Calculated properties

- Na2CuU2S6 (space group C2/c): r²SCAN NN Cu–S separation 2.35 Å, NN U–S separation 2.60 Å, NN Na–S separation 2.81 Å
- As4Rh4Zr3 (space group Pm, no. 6): r²SCAN NN Rh–As separation 2.43 Å, NN Zr–As separation 2.68 Å